Simulation summary

aqueous conversion of [Au(C2H6NO)(H2O)2]²⁺ (square planar, singlet, ligand bound by 1 alcohol O and 1 amine N) to [Au(C2H7NO)(OH)(H2O)2]²⁺ (square planar, singlet, ligand bound by 1 amine N, protonated at alcohol O), balanced by liquid water; ligand, in any protonation state: ethanolamine by PBE0-D3(BJ)/SMD//B3LYP-D4 with no outer waters (remark: not checked against measurements) -> standard Gibbs free energy change at 25 °C 7.5 kJ mol⁻¹
aqueous conversion of [Pb(C6H5O2)(H2O)2]⁺ (distorted seesaw, singlet, ligand bound by 1 phenolic O and 1 phenolic OH, protonated at coordinated phenolic O) to [Pb(C6H5O2)(H2O)3]⁺ (seesaw, singlet, ligand bound by 1 phenolic O, protonated at phenolic O), balanced by liquid water; ligand, in any protonation state: catecholate by PBE0-D3(BJ)/SMD//B3LYP-D4 with no outer waters (remark: not checked against measurements) -> standard Gibbs free energy change at 25 °C 14.9 kJ mol⁻¹
aqueous conversion of [WO2(C2H2O3)(OH)2]²⁻ (distorted octahedral, singlet, ligand bound by 1 alcohol O and 1 carboxyl O) to [WO3(C2H2O3)]²⁻ (trigonal bipyramidal, singlet, ligand bound by 1 alcohol O and 1 carboxyl O), balanced by liquid water; ligand, in any protonation state: glycolate by ωB97M-V/SMD//B3LYP-D4 with no outer waters (remark: not checked against measurements) -> standard Gibbs free energy change at 25 °C -11.0 kJ mol⁻¹
aqueous conversion of [Ce(C6H8N3O2)(H2O)7]²⁺ (tricapped trigonal prismatic, doublet, ligand bound by 1 amine N and 1 carboxyl O, protonated at ring N) to [Ce(C6H8N3O2)(H2O)5]²⁺ (square antiprismatic, doublet, ligand bound by 1 amine N, 1 carboxyl O and 1 ring N, protonated at ring N), balanced by liquid water; ligand, in any protonation state: L-histidinate by r2SCAN-D4/SMD//B3LYP-D4 with no outer waters (remark: not checked against measurements; Ce's f orbital was held fixed, which can move it by several kJ/mol) -> standard Gibbs free energy change at 25 °C 0.1 kJ mol⁻¹
aqueous conversion of [ReO3(C3H3O4)(H2O)2] (distorted octahedral, singlet, ligand bound by 1 carboxyl O, protonated at carboxyl O) to [ReO3(C3H3O4)(H2O)] (octahedral, singlet, ligand bound by 2 carboxyl O, protonated at carboxyl O), balanced by liquid water; ligand, in any protonation state: malonate by ωB97M-V/SMD//B3LYP-D4 with no outer waters (remark: not checked against measurements) -> standard Gibbs free energy change at 25 °C -7.6 kJ mol⁻¹
aqueous conversion of [Zn(C2H3O2)3(H2O)3]⁻ (octahedral, singlet, ligand bound by 3 carboxyl O) to [Zn(C2H3O2)3(H2O)2]⁻ (trigonal bipyramidal, singlet, ligand bound by 3 carboxyl O), balanced by liquid water; ligand, in any protonation state: acetate by ωB97M-V/SMD//B3LYP-D4 with no outer waters (remark: not checked against measurements) -> standard Gibbs free energy change at 25 °C -6.5 kJ mol⁻¹